Computed values

Ni segregant at the coincidence interface between Ir(111) and β-Si₃N₄(0001), Γ = 1/1.60 atoms/nm², 25:3 interface supercell, twisted by 30°, Si₃N₄ lattice strained 3.2% and 3.2% / GGA-PBEsol (remark: not checked against measurements; an idealized interface, with no sites tried inside the Si3N4) / minimum segregation energy over all sites, relative to a substitutional site in bulk Ir (negative if bound): -0.51 eV
Ag at the Σ5 (310)[001] symmetric tilt grain boundary in fcc Ir, one solute atom per 0.94 nm² / RPBE (remark: the same calculation in r2SCAN missed its lab check) / minimum segregation energy over all sites, relative to a substitutional site in bulk Ir (negative if bound): -1.01 eV
Ni at the coincidence interface of Ir(111) with N-terminated TiN(111), one solute atom per 1.02 nm², matched at 16:13 surface cells, rotated by 13.9°, TiN strained by 0.8% and 0.8% / r²SCAN (remark: not checked against measurements; an idealized interface, with no sites tried inside the TiN) / minimum segregation energy over all sites, relative to a substitutional site in bulk Ir (negative if bound): -0.76 eV
Al at the Ir(111)/bilayer graphene coincidence interface, one solute atom in 0.83 nm², cells matched 13:16 at the surfaces, in-plane twist 13.9°, graphene strains -0.5% and -0.5% / r2SCAN+rVV10 (remark: not checked against measurements; an idealized interface, with no sites tried inside the graphene) / minimum segregation energy over all sites, relative to a substitutional site in bulk Ir (negative if bound): -0.46 eV